Simulation summary

- beta-Ga2O3 in C2/m, Li on Ga's site next to S on O's site, charge +2, at a 6-fold site of Ga and a 4-fold site of O, C1 but nearly Cs symmetry: RPBE at r2SCAN's lattice average distance between the defect S atom and 2 neighboring O atoms 1.608 Å, d_min(Li–O) at the defect 1.774 Å